Within r2SCAN, the complex formed by a P-for-Si substitution and a S-for-O substitution in α-quartz silica (P3221, #154) (in its lowest form at each charge) (remark: not checked against measurements) is found to have a transition level above valence band (+1/-1) of 4.78 eV, a pressure coefficient of the transition level's height above the valence band (+1/-1) of 74 meV/GPa and a pressure coefficient of the transition level's depth below the conduction band (+1/-1) of 19 meV/GPa.
Within transition-state theory on HSE06-D3(BJ)//r2SCAN+rVV10 with a ωB97M-V cluster correction, the etch step (*N)SiF3 + HF(g) + H2O(g) → *NH + H2O(g) + SiF4(g) (HF breaking the last Si-N back bond, with H2O as the proton's relay; once the site has reacted with 2 HF) on β-Si3N4(0001) (OH: 6.0 nm⁻², NH: 6.0 nm⁻²) (1.50 nm² cell) (remark: r2SCAN+rVV10 missed its lab check on barriers; the adsorbed state has already changed a bond; the reference surface relaxed to a lower form; the surface is metastable, as it has a lower form) is found to have a log10 of the rate constant of crossing the barrier in s⁻¹ (from the adsorbed state, 25 °C) of -12.9, a log10 of the rate constant of crossing the barrier in s⁻¹ (from the adsorbed state, 250 °C) of -2.4 and a log10 of the rate constant of crossing the barrier in s⁻¹ (from the adsorbed state, 600 °C) of 3.2.